orthorhombic Ag3 Al2 Au3 Ga1 Y3 (space group Imm2)
functional: r2SCAN+SOC
remark: doubtful: it includes the strain energy of another functional's geometry
ΔE_mix vs. F-43m YAuAgAl and F-43m YAuAgGa: -7.353 meV per atom